formula & space group & case & theory & remark & result \\
\hline
TiCrC2 & R-3m & -3.6% uniaxial strain along [0001], other dimensions held & WC & - & electronic density of states near the Fermi level (within about 0.2 eV) 0.529 states/eV per atom; avg. Fermi velocity v$_{F}$ 2.854 10⁵ m/s \\
Fe$_{2}$PdMn & P3m1, No. 156 & - & r2SCAN & not the ground state & electronic density of states near the Fermi level (within about 0.2 eV) 0.872 states/eV per atom; avg. Fermi velocity v$_{F}$ 2.839 10⁵ m/s; spin polarization near the Fermi level -64.74 %; maximum site-projected spin moment 3.374 Bohr magnetons \\
rock-salt silver(I) fluoride & Fm$\bar{3}$m, No. 225 & - & optB86b-vdW & doubtful & electronic density of states near the Fermi level (within about 0.2 eV) 0.179 states/eV per atom \\
NbMo$_{3}$N$_{4}$ & P$\bar{6}$m2, No. 187 & +2% biaxial strain in the (10-10) plane, other dimensions held & PBEsol & - & electronic density of states near the Fermi level (within about 0.2 eV) 0.362 states/eV per atom; E$_{strained}$ − E$_{unstrained}$ 21.41 meV per atom; mean biaxial stress (tension positive) 16.66 GPa \\
CuGaSn & I4mm, No. 107 & - & PBEsol & - & electronic density of states near the Fermi level (within about 0.2 eV) 0.394 states/eV per atom; avg. Fermi velocity v$_{F}$ 11.36 10⁵ m/s \\
CoNi3Si4 & R3 & - & LDA & - & electronic density of states near the Fermi level (within about 0.2 eV) 0.265 states/eV per atom \\
fluorite-type CoSi2 & Fm-3m & +3% shear strain between [001] and [110] & LDA & - & electronic density of states near the Fermi level (within about 0.2 eV) 0.337 states/eV per atom; avg. Fermi velocity v$_{F}$ 7.457 10⁵ m/s; E$_{strained}$ − E$_{unstrained}$ 3.544 meV per atom; shearing stress 2.982 GPa \\
ordered Sn$_{0.125}$Ge$_{0.875}$ & R3m, No. 160 & +1.5% biaxial strain in the (0001) plane & PBE & - & electronic density of states near the Fermi level (within about 0.2 eV) 0.065 states/eV per atom; E$_{strained}$ − E$_{unstrained}$ 4.530 meV per atom; mean biaxial stress (tension positive) 1.620 GPa \\
CoNi$_{2}$Sn$_{6}$ & I4/mmm, No. 139 & -2.4% biaxial strain in the (001) plane & WC & - & electronic density of states near the Fermi level (within about 0.2 eV) 0.367 states/eV per atom; E$_{strained}$ − E$_{unstrained}$ 13.46 meV per atom; mean biaxial stress (tension positive) -4.672 GPa \\
TaNb$_{5}$ & P2/m, No. 10 & - & r2SCAN+rVV10 & - & electronic density of states near the Fermi level (within about 0.2 eV) 1.309 states/eV per atom \\
Pd$_{4}$BC & I422, No. 97 & - & LDA & - & electronic density of states near the Fermi level (within about 0.2 eV) 0.410 states/eV per atom \\
PtSb & F-43m & - & WC & - & electronic density of states near the Fermi level (within about 0.2 eV) 0.698 states/eV per atom; avg. Fermi velocity v$_{F}$ 7.941 10⁵ m/s \\